With DFT-PBEsol, we obtain for Al3AsSb2 (P3m1) (-1% biaxial strain in the (10-10) plane) a lowest optical phonon at the zone centre (negative if imaginary) of 42.40 cm⁻¹.

Calculations on trigonal ordered Cd0.5Hg0.5S0.5Se0.5 (P3m1) (uniaxial strain ε = +1.6% along [0001]) with DFT-r2SCAN yield a lowest optical phonon at the zone centre (negative if imaginary) of 26.46 cm⁻¹.

Calculations on trigonal Pb3Bi2 (P-3m1) with DFT-PBE yield a lowest optical phonon at the zone centre (negative if imaginary) of 33.79 cm⁻¹.

Calculations on CsVBr3 (P63/mmc) (+4.5% biaxial strain in the (10-10) plane) with DFT-r2SCAN (remark: not the ground state) yield a lowest optical phonon at the zone centre (negative if imaginary) of 14.61 cm⁻¹.

Calculations on monoclinic Ge3C (P2/m) with DFT-PBE yield a lowest optical phonon at the zone centre (negative if imaginary) of 54.81 cm⁻¹.

With DFT-PBE, we obtain for half-Heusler ZrCoSb (F-43m) a lowest optical phonon at the zone centre (negative if imaginary) of 199.5 cm⁻¹.

With DFT-PBEsol, we obtain for rhombohedral Li8HfO6 (R-3) a lowest optical phonon at the zone centre (negative if imaginary) of 197.8 cm⁻¹.

Calculations on tetragonal ordered Mg0.25Hg0.25Zn0.5Te (P-4m2) with PET-OMat-S (machine-learned potential) yield a lowest optical phonon at the zone centre (negative if imaginary) of 29.12 cm⁻¹.

With WC, we obtain for orthorhombic ordered W0.5Mo0.5 (Cmmm) (under biaxial strain of -1.2% in the (001) plane) a lowest optical phonon at the zone centre (negative if imaginary) of 142.8 cm⁻¹.

With PET-MAD-S 1.6 (machine-learned potential), we obtain for hexagonal HfRuN2 (P-6m2) a lowest optical phonon at the zone centre (negative if imaginary) of -420.6 cm⁻¹.

Calculations on clausthalite (lead selenide) (under biaxial strain of -1.6% in the (001) plane) with PW91 yield a lowest optical phonon at the zone centre (negative if imaginary) of 34.41 cm⁻¹.

With PBE+D3(BJ), we obtain for trigonal Se (selenium) (P3_121) a lowest optical phonon at the zone centre (negative if imaginary) of 130.0 cm⁻¹.